Calculated properties

## cubic RbCaF3(110) on a tetragonal CuGaSe2(110) substrate
r2SCAN+rVV10 results
work of separation W_sep: 0.619 J m-2
shortest film–substrate distance: 1.93 Å
interface dipole potential: -1.68 eV

## hcp Os(10-10) on a grossite CaAl4O7(100) substrate
r2SCAN+rVV10 results
remark: this method failed a lab check: work of separation
work of separation W_sep: 1.45 J m-2

## F-43m InSb(111)A on Fm-3m Li2O(111)
r2SCAN+rVV10 results
work of separation W_sep: 0.449 J m-2
shortest film–substrate distance: 2.33 Å
interface dipole potential: 1.69 eV

## Te2O5 in P21
HSE06 with spin-orbit coupling where it matters, averaged at 300 K, over all directions results
average hole effective mass (HSE06): 3.38 m_e

## cubic ZrMo2(111) on a TiSi2-type RuAl2(001) substrate
r2SCAN+rVV10 results
shortest film–substrate distance: 2.61 Å
interface dipole potential: 0.159 eV

## Fd-3m LaRu2(100) on Fd-3m Si(100)
r2SCAN+rVV10 results
remark: this method failed a lab check: work of separation
work of separation W_sep: 4.12 J m-2

## Nb(110)/rhombohedral perovskite-structured LaAlO3(10−14) stack
r2SCAN+rVV10 with HSE06 band edges results
electron Schottky barrier: 1.02 eV

## R-3m RbLuO2(10-14) on R-3m YOF(0001), fit 2
r2SCAN+rVV10 results
work of separation W_sep: 0.583 J m-2
shortest film–substrate distance: 2.30 Å
interface dipole potential: -1.80 eV

## orthorhombic PtSi(100) on a stannite Cu2CdGeTe4(001) substrate
r2SCAN+rVV10 results
remark: this method failed a lab check: work of separation
work of separation W_sep: 1.10 J m-2

## B2 PrMg(111)/trigonal SrMg2Bi2(0001)
r2SCAN+rVV10 with HSE06 band edges results
remark: this method failed a lab check: a barrier's change between two metals on one substrate; 4f levels left out
electron Schottky barrier: 0.311 eV

## P-AuBr(001) grown on orthorhombic MoO3(100)
r2SCAN+rVV10 with HSE06 band edges results
ΔEv (AuBr relative to MoO3): 2.59 eV
ΔEc (AuBr relative to MoO3): 1.89 eV

## orthorhombic CaCl2(100) on a monoclinic B4C(010) substrate
r2SCAN+rVV10 results
shortest film–substrate distance: 1.81 Å
interface dipole potential: 1.23 eV